Simulation summary

With r2SCAN+D4+SOC, we obtain for a neutral missing gallium atom (VGa) in GaAu2Ba5 [I4/mcm] (32 atoms per supercell) a density of states within about 0.4 eV of the Fermi level of 0.996 states/eV per atom. With optB86b-vdW, we obtain for ScV3B8 [P6/mmm] a density of states within about 0.4 eV of the Fermi level of 0.313 states/eV per atom. Calculations on substitutional indium (InAl) in aluminium [I4/mmm] (substitution level 1/36) with DFT (LDA) yield a density of states within about 0.4 eV of the Fermi level of 0.385 states/eV per atom. Calculations on Au2Ba8P [C2/m] with MS-PBEl yield a density of states within about 0.4 eV of the Fermi level of 1.089 states/eV per atom. Calculations on neutral interstitial carbon (C_{i}) in Ni2Ca [P63/mmc] (36 atoms per supercell) with DFT-r2SCAN (remark: doubtful: the average over energy may be far from the value at the Fermi level itself, and can even change the other way) yield a density of states within about 0.4 eV of the Fermi level of 0.794 states/eV per atom. With DFT-PBEsol, we obtain for a neutral calcium-on-magnesium antisite defect (CaMg) in Mg3Ca4 [R-3] (28 atoms per supercell) a density of states within about 0.4 eV of the Fermi level of 0.941 states/eV per atom. Calculations on zirconium incorporated on the molybdenum sublattice (ZrMo) in Al5Mo [P6322] (substitution level 1/8) with DFT-PBEsol yield a density of states within about 0.4 eV of the Fermi level of 0.253 states/eV per atom. Calculations on zinc incorporated on the nickel sublattice (ZnNi) (site 4 of 4) in Ni7Pd3 [P-6m2] (14.3% Zn doping) with DFT-HSE06 (remark: doubtful: the cell isn't fully relaxed) yield a density of states within about 0.4 eV of the Fermi level of 0.463 states/eV per atom, a spin polarisation near the Fermi level of -42.15 %, a net spin moment of the cell of 6.307 μB and a largest spin moment on one atom of 1.200 μB. With DFT-r2SCAN, we obtain for lithium incorporated on the titanium sublattice (LiTi) (15-fold site) in hexagonal pentatitanium trisilicide (substitution level 1/20) a density of states within about 0.4 eV of the Fermi level of 0.626 states/eV per atom. Calculations on TcCsCl6 [R-3m] with r2SCAN+SOC yield a density of states within about 0.4 eV of the Fermi level of 0.879 states/eV per atom. With DFT (LDA), we obtain for neutral Zn on the B site in LaIr2Zn2B [P4/mmm] (24 atoms/cell) a density of states within about 0.4 eV of the Fermi level of 0.337 states/eV per atom. Calculations on ZrAu2Al [Fm-3m] with DFT-r2SCAN yield a density of states within about 0.4 eV of the Fermi level of 0.314 states/eV per atom. Calculations on Ru2Sr3LiO9 [P-3] with HSEsol yield a density of states within about 0.4 eV of the Fermi level of 0.411 states/eV per atom. With DFT-HSE06, we obtain for antimony incorporated on the copper sublattice (SbCu) in L21 AlCu2Ti (substitution level 1/16) a density of states within about 0.4 eV of the Fermi level of 0.338 states/eV per atom. Calculations on a neutral missing oxygen atom (VO) in Ti5Ge3O [P63/mcm] (36 atoms per supercell) with DFT-PBEsol yield a density of states within about 0.4 eV of the Fermi level of 0.593 states/eV per atom. Calculations on IrLu6Te2 [P-62m] with DFT (LDA) yield a density of states within about 0.4 eV of the Fermi level of 0.873 states/eV per atom.